Calculated properties

| crystal | symmetry | system | method | remark | result | lab value |
|---|---|---|---|---|---|---|
| rhombohedral CuLaSeTe | No. 166 | - | hybrid DFT (HSE06) | - | computed E_gap 1.5 eV | - |
| orthorhombic Cu2GeSTe2 | No. 44 | +3% uniaxial deformation along [001], cell otherwise fixed | PET-OMat-S (machine-learned potential) | without LO-TO splitting | ω_max(Γ) 256 1/cm | - |
| InAl2P3 | Imm2 | - | DFT (LDA) | doubtful | electron effective mass 0.33 m₀ | - |
| orthorhombic Al3Cu2Ir | No. 65 | - | PET-OMat-S (machine-learned potential) | without LO-TO splitting | ω_max(Γ) 336 1/cm | - |
| trigonal Zn5BeSe6 | No. 156 | - | DFT-PBEsol | - | single-crystal elastic constant C13 38.23 GPa; single-crystal elastic constant C33 135.0 GPa; single-crystal elastic constant C44 25.35 GPa; Poisson's ratio from the Hill-averaged bulk and shear moduli 0.303; isotropic aggregate VP 4.521 km/s; vt (polycrystal) 2.401 km/s | - |
| tetragonal TbNaO2 | No. 141 | - | PET-OMat-S (machine-learned potential) | without LO-TO splitting | ω_max(Γ) 406 1/cm | - |
| orthorhombic W3MoV6 | No. 38 | - | PET-OMAD-S (machine-learned potential) | - | vt (polycrystal) 1.970 km/s; Debye temperature ΘD from the average sound velocity 276.0 K | - |
| orthorhombic RuTi5 | No. 65 | - | DFT (r2SCAN) | without LO-TO splitting | ω_max(Γ) 264 1/cm | - |
| monoclinic Sc3GaSeTe5 | No. 6 | - | r²SCAN+rVV10 | - | average of the 6 shortest interatomic distances from the Sc site 2.880 Å | - |
| tetragonal ZrCu4S4 | No. 121 | -0.8% (110) biaxial strain | HISS | - | computed Eg (direct) 3.308 eV | - |
| tetragonal Ga2NiPd | No. 123 | - | DFT-PBEsol | - | bulk modulus B0 165 GPa | - |
| infinite-layer CuCaO2 | - | +1.6% (110) biaxial strain | DFT (r2SCAN) | - | a-axis length 3.852 Å; c lattice constant 3.215 Å; D_calc 4.722 g cm⁻³; nearest-neighbor distance averaged over all atoms 2.072 Å; minimum first-shell coordination distance d_min of Cu 1.926 Å; longest center-to-vertex distance in the Cu coordination polyhedron 1.926 Å | unstrained CuCaO2 (tetragonal, P4/mmm): a = 3.85, c = 3.16 Å |
| CaRuO3 | Cmcm | - | DFT (r2SCAN) | without LO-TO splitting | ω_max(Γ) 646 1/cm | - |
| rhombohedral ZnBeS2 | No. 160 | +0.8% (0001) biaxial strain | DFT-PBEsol | - | strain energy 0.915 meV/atom; ⟨σ∥⟩ (tension positive) 1.386 GPa | - |
| tetragonal AlIn2N3 | No. 119 | +1.5% biaxial strain in (001), no Poisson relaxation | GW (G₀W₀@r²SCAN) | - | computed Eg (direct) 1.282 eV | - |
| tetragonal In2MgGeN4 | No. 121 | - | DFT (LDA) | - | V/N 13 Å^3/atom | - |